First-principles data

According to PBEsol on r2SCAN+rVV10 geometries, an unsupported (001) nanosheet comprising 6 cationic layers of m-ZrO2 (P21/c) (2×1 cell, bare, doped with 1 Si for Zr per 54 Å² cell, dopants in the middle layers) (remark: not checked against measurements; the doped film is only metastable) has a reaction energy for Si doping from alpha-cristobalite, expelling monoclinic-phase ZrO2 of 1.256 eV per Si and a doping-induced change in vacuum-level offset (absolute value) of 0.01 eV.